DFT results

With r2SCAN+rVV10, we obtain for black P (space group Cmce) a real part of the dielectric function at 633 nm of 15 and an ε2 at 633 nm of 3.1.